{"formula": "cubic aluminum antimonide", "xc": "LDA", "calculated bandgap energy [eV]": 1.1, "experiment": "band gap = 1.6 eV (sphalerite, 298 K)"}
{"formula": "Ag2CdSiSe4", "sg": "I-42m", "case": "-1% uniaxial strain parallel to [001]", "xc": "PBEsol", "lowest Γ-point phonon frequency excluding acoustic modes (imaginary reported as negative) [cm-1]": 25.13}
{"formula": "CrB3", "sg": "R-3m", "case": "using the ReB3 cell parameters", "xc": "HSE06", "lowest Γ-point phonon frequency excluding acoustic modes (imaginary reported as negative) [cm-1]": 193.5}
{"formula": "CuMgZnAlS4", "sg": "I-4", "xc": "LMBJ", "remark": "doubtful", "mh* (harmonic average over directions) [m0]": 2.555}
{"formula": "Ba2HgO3", "sg": "R-3m", "xc": "revTPSS", "remark": "doubtful: it includes the strain energy of another functional's geometry", "formation energy [eV per atom]": -1.9}
{"formula": "ordered Sr2AsCl0.5Br0.5", "sg": "P2/m", "xc": "PBEsol", "volume [Å^3/atom]": 31}
{"formula": "ZrPd2", "sg": "I4/mmm", "case": "on the lattice of TiPd2", "xc": "HSE06", "D(E) averaged from about 0.2 eV below to about 0.2 eV above EF [states/eV per atom]": 0.472}
{"formula": "HgN6", "sg": "C2", "case": "using the ZnN6 cell parameters", "xc": "PBEsol", "remark": "without LO-TO splitting", "highest-frequency Γ mode without LO–TO splitting [cm-1]": 2176}
{"formula": "zirconium monosulfide (ZrS)", "sg": "P4/nmm", "case": "(110) biaxial strain, ε = +0.8%", "xc": "TM", "D(E) averaged from about 0.2 eV below to about 0.2 eV above EF [states/eV per atom]": 0.687, "energy relative to the unstrained structure [meV/atom]": 2.263, "mean in-plane stress σ∥ (positive = tensile) [GPa]": 2.458}
{"formula": "Cu2InO4", "sg": "I41/a", "xc": "SevenNet-0 (machine-learned potential)", "GH [GPa]": 46.35, "Young's modulus (Voigt–Reuss–Hill average) [GPa]": 125.2, "elastic constant C11 [GPa]": 210.4, "elastic constant C12 [GPa]": 100.5, "elastic constant C13 [GPa]": 97.41, "elastic constant C33 [GPa]": 245.8}
{"formula": "LaPt2Ga", "sg": "R-3m", "xc": "r2SCAN", "lattice parameter a [Å]": 4.353, "length of lattice vector c [Å]": 15.30, "mass density [g/cm³]": 11.88, "average nearest-neighbor distance ⟨dNN⟩ [Å]": 2.735}
{"formula": "pyrite-type tin dioxide", "sg": "Pa-3", "case": "+1% uniaxial strain parallel to [111]", "xc": "PBEsol", "lowest Γ-point phonon frequency excluding acoustic modes (imaginary reported as negative) [cm-1]": 94.26}
{"formula": "Li2AuInCl6", "sg": "R3", "xc": "PBEsol", "mh* (harmonic average over directions) [m0]": 1.552, "GH [GPa]": 7.62, "Young's modulus (Voigt–Reuss–Hill average) [GPa]": 20.67, "elastic constant C11 [GPa]": 42.48, "elastic constant C12 [GPa]": 26.13}
{"formula": "CsNaSe", "sg": "P-6m2", "xc": "vdW-DF3-opt1", "θD^el [K]": 164.9}
{"formula": "Mo3As2P", "sg": "R32", "xc": "LDA", "D(E) averaged from about 0.4 eV below to about 0.4 eV above EF [states/eV per atom]": 0.445, "enthalpy of mixing ΔH_mix from the P-6m2 end members MoP and MoAs [meV/atom]": 16.23}
{"formula": "Cd6SeS5", "sg": "P-62m", "xc": "PBEsol", "GH [GPa]": 15.31, "Young's modulus (Voigt–Reuss–Hill average) [GPa]": 43.16, "elastic constant C11 [GPa]": 106.4, "elastic constant C12 [GPa]": 66.83, "elastic constant C13 [GPa]": 58.16}
{"formula": "ScAuS2", "sg": "P3m1", "xc": "PBEsol", "lowest Γ-point phonon frequency excluding acoustic modes (imaginary reported as negative) [cm-1]": -45.76}
{"formula": "In2CO", "sg": "I-42d", "xc": "SevenNet-0 (machine-learned potential)", "lowest Γ-point phonon frequency excluding acoustic modes (imaginary reported as negative) [cm-1]": 89.98}
{"formula": "Zr3V2Zn", "sg": "P4/mmm", "xc": "HSE06", "remark": "not the ground state; doubtful: it relaxed to a cell whose proportions differ from the given one's by over 8%", "calculated bandgap energy [eV]": 0.0}
{"formula": "SrRuRhP2", "sg": "I-4m2", "xc": "HSE06", "elastic constant C33 [GPa]": 108.4, "elastic constant C44 [GPa]": 20.93, "Poisson's ratio (Voigt–Reuss–Hill average)": 0.288, "longitudinal sound speed in the polycrystalline material [km s⁻¹]": 5.098, "vt (polycrystal) [km s⁻¹]": 2.780, "θD^el [K]": 350.3}
{"formula": "TiFeCuIn", "sg": "F-43m", "xc": "PBEsol", "remark": "not the ground state", "θD^el [K]": 333.1}
{"formula": "ordered TaVW0.5Mo0.5", "sg": "P4mm", "xc": "HISS", "D(E) averaged from about 0.2 eV below to about 0.2 eV above EF [states/eV per atom]": 0.792}
{"formula": "Mo3Sn", "sg": "Pm-3n", "case": "using the Mo3Al cell parameters", "xc": "r2SCAN", "calculated bandgap energy [eV]": 0.0}
{"formula": "thiophosphoryl fluoride (PSF3)", "sg": "Pmn21", "case": "P = 0.5 GPa", "xc": "optPBE-vdW", "volume [Å^3/atom]": 18}